DFT results

1. Li5NBr2 [Immm], Se substituting for Br, 1 in 8: DFT-r2SCAN cell spin magnetic moment 1 μB, max. atomic spin moment m_s 0.365 μB
2. TaNb2MoS8 [P-6m2], Sc substituting for Ta, 1 in 4: rVV10 (remark: doubtful) cell spin magnetic moment 2.929 μB
3. lithium thallium bromide Li₃Tl₂Br₅ [C2/m], neutral vacant Br site (Va_Br) (site 1 of 3), 30 atoms per supercell: DFT-r2SCAN cell spin magnetic moment 1 μB, max. atomic spin moment m_s 0.065 μB
4. lanthanum yttrium aluminum oxide La₂YAlO₆ [R-3], Ca substituting for Y (Ca_Y), 1 out of 4: DFT-PBEsol (remark: doubtful) cell spin magnetic moment 0.158 μB, max. atomic spin moment m_s 0.008 μB
5. beta-BeH₂O₂, Au substituting for Be (Au_Be), 1 out of 8: DFT (LDA) cell spin magnetic moment 1 μB, max. atomic spin moment m_s 0.444 μB
6. α-tellurium(IV) oxide [P4₁2₁2], Bi substituting for Te (Bi_Te), 1 out of 8: mBJ cell spin magnetic moment 1 μB, max. atomic spin moment m_s 0.082 μB
7. CaAsSe₃ [P1], C substituting for As (C_As) (site 1 of 2), 1 out of 6: DFT-PBEsol cell spin magnetic moment 1 μB, max. atomic spin moment m_s 0.223 μB
8. two-layer pseudowollastonite (CaSiO3) [C2/c], Sb substituting for Ca (site 2 of 2), 1 in 6: DFT-r2SCAN cell spin magnetic moment 1 μB, max. atomic spin moment m_s 0.164 μB
9. Ag₆SiSO₈ [I4₁/amd], Hf substituting for Ag (Hf_Ag) (4-fold site), 1 out of 12: TM (remark: doubtful) cell spin magnetic moment 0.430 μB, max. atomic spin moment m_s 0.052 μB
10. In3Se2S [P3m1], P substituting for Se (site 1 of 4), 1 in 12: DFT (LDA) (remark: doubtful) cell spin magnetic moment 0.281 μB, max. atomic spin moment m_s 0.087 μB
11. 6H-SiC [P63mc], Mg substituting for Si (site 3 of 3), 1 in 24: DFT (LDA) (remark: doubtful: the moment doesn't fit the electron count, so bands are partly filled on this k-mesh) cell spin magnetic moment 0.621 μB, max. atomic spin moment m_s 0.069 μB
12. zinc monosulfide (ZnS) [P3m1], Ir substituting for Zn (Ir_Zn) (site 1 of 8), 3.12% Ir-doped: DFT-PBEsol (remark: doubtful: the moment doesn't fit the electron count, so bands are partly filled on this k-mesh) cell spin magnetic moment 1.222 μB, max. atomic spin moment m_s 0.544 μB
13. potassium platinum telluride K₂PtTe₂ [C2/m], P substituting for Te (P_Te), 1 out of 14: DFT-PBEsol cell spin magnetic moment 1 μB, max. atomic spin moment m_s 0.250 μB
14. perovskite YVO₃ [Pnma], P substituting for O (P_O) (5-fold site), 1 out of 24: DFT-r2SCAN cell spin magnetic moment 15 μB, max. atomic spin moment m_s 1.616 μB
15. TlSbO₃ [R-3], F substituting for O (F_O), 1 out of 18: DFT-PBEsol cell spin magnetic moment 1 μB, max. atomic spin moment m_s 0.145 μB
16. Ti₃SiO₈ [Pm], vanadium substituting for Ti (site 3 of 3), 1 out of 6: DFT-r2SCAN cell spin magnetic moment 1 μB, max. atomic spin moment m_s 0.770 μB